Calculated properties

compound, space group, system, method, remark, result
NiO5Pd4, "P42/m, tetragonal", temperature: 300, r2SCAN+U, without scattering by spins, "phonon thermal conductivity κ_ph in the direction where it is highest, from the Boltzmann equation with r2SCAN+U at 300 K 52.38 W/mK; directionally averaged isotopically pure lattice thermal conductivity κ_lat at 300 K from the Boltzmann transport equation with r²SCAN+U 50.44 W/mK; κ_L along a at 300 K (BTE, r2SCAN+U) 43.05 W/mK; r2SCAN+U phonon thermal conductivity in the b direction at 300 K from the Boltzmann transport equation 43.05 W/mK; lattice thermal conductivity along the c axis at 300 K (BTE, r2SCAN+U) 52.38 W/mK"
LaSbTe3 (201), "Pnma, orthorhombic", -, r2SCAN+rVV10, -, specific surface energy 0.43 J/m2
Cs2Hg2Te4Zn, "Ibam, orthorhombic", -, r2SCAN+rVV10, -, volume per atom 36.6 Å^3/atom
Ge2Ir3Te, "P21/c, monoclinic", -, "Meep, on r2SCAN", -, contrast for dense lines and spaces on the mask 95.9 %; mask-induced best-focus difference between two pitches 5.6 nm
AlGaO6Te, "P-31c, trigonal", -, DFT-HSE06, -, "calculated smallest direct band-gap energy E_g,dir 4.02 eV; calculated E_g (with SOC) 3.99 eV; theoretical density 5.95 g/cc; ΔE vs. competing phases 90 meV per atom"
CdCo4Sc, "F-43m, cubic", -, DFT-r2SCAN, -, largest atomic magnetic moment 1.80 μB; magnetisation μ_0M 0.85 T; abs(P(E_F)) 50 %; magnetic energy difference ΔE = E_other − E_FM (lowest-energy other order) 69 meV per magnetic atom
MoScTc7Zr3, "Pmm2, orthorhombic", -, DFT-r2SCAN, -, shear modulus 92 GPa; Young's modulus 239 GPa
vanadium pentoxide (V2O5), "C2/m, monoclinic", -, r2SCAN+U+rVV10, -, shear modulus 40 GPa; Young's modulus 102 GPa
Rb2TiF5, P4/mmm, -, r2SCAN+rVV10, -, volume per atom 18.9 Å^3/atom
BBeMgN, "P63/mmc, hexagonal", -, "phonons alone in r2SCAN, at 300 K", -, "electron MFP at 300 K (r²SCAN, incl. SOC correction if any) 11.0 nm; intrinsic (phonon-limited) resistivity ρ at 300 K 47.82 μΩ-cm"
Bi2Pb3Te6, "R-3m, rhombohedral", -, r2SCAN+rVV10, without LO-TO splitting, highest phonon wavenumber at q = 0 (without LO–TO splitting) 137 cm^-1
F4MgMn, "P21/c, monoclinic", -, Boltzmann equation in r2SCAN+U, -, "relative contribution of phonon coherences to the lattice thermal conductivity at 300 K (BTE, r2SCAN+U) 8.55 %; average phonon linewidth-to-frequency ratio at 300 K from the Boltzmann transport equation with r2SCAN+U 2.36 %"
N4TaZr3, "R-3m, rhombohedral", -, DFT-r2SCAN, -, incompressibility 283 GPa
FeMoO3, "R-3, rhombohedral", -, r2SCANh, -, calculated energy gap 1.30 eV
O8TlV3, "P21/m, monoclinic", -, DFT-HSE06, -, calculated energy gap 2.86 eV
B6BaN4O4, "C2/c, monoclinic", temperature: 300, DFT-r2SCAN, -, relative weight of four-phonon processes in the scattering of heat-conducting phonons at 300 K (r2SCAN Boltzmann transport) 23.4 %; thermal-conductivity-weighted median phonon mean free path at 300 K from r2SCAN BTE calculations 9.0 nm
cadmium diarsenide (CdAs2), "I4122, tetragonal", temperature: 300, DFT-r2SCAN, -, c-axis lattice thermal conductivity at 300 K from the Boltzmann transport equation with r2SCAN 4.97 W/mK
HfOsPdSb2Zr (100), "Pmm2, orthorhombic", -, DFT-r2SCAN, -, specific surface energy 1.85 J/m2
AsSbZn, "P41212, tetragonal", -, DFT-r2SCAN, -, shear modulus 29 GPa; Young's modulus 74 GPa
MgPtSn, "P-62m, hexagonal", -, DFT-r2SCAN, -, formation enthalpy -0.65 eV/atom
Cu4Lu2O5, "P21/m, monoclinic", -, DFT-r2SCAN, -, theoretical density 7.52 g/cc; ΔE vs. competing phases 58 meV per atom; cohesive energy per atom 5.47 eV/atom
CuAu-ordered In0.5Al0.5As, "P-4m2, tetragonal", -, r2SCAN+rVV10, -, formation enthalpy -0.47 eV/atom
CTc7, "P21, monoclinic", -, DFT-r2SCAN, -, theoretical density 10.93 g/cc; cohesive energy per atom 6.47 eV/atom; D(E_F) 0.681 per eV per atom
Cs3NiO3, P-1, "double counting: following, kelvin: 600", "r2SCAN+DMFT at 600 K, paramagnetic", -, "E_g (DMFT, paramagnetic) 2.7 eV; largest PM-state long-lived site magnetic moment along one axis calculated with DMFT 2.61 μB; largest instantaneous local magnetic moment along one axis from DMFT 2.67 μB"